With LAK on r2SCAN geometries, we obtain for an O atom (bonded to 3 In and 1 Zn; 3.18 Å from the defect) at an O vacancy (charge 0; the missing O was bonded to 3 In; nearest metals In at 1.8 Å, In at 1.9 Å, In at 2.3 Å, Ga at 3.2 Å and Zn at 3.6 Å) in amorphous InGaZnO4 of low density (4.75 g/cm³) (remark: such values missed their lab check; a learned potential made the glass) a quadrupole coupling C_Q of ¹⁷O of 3.20 MHz.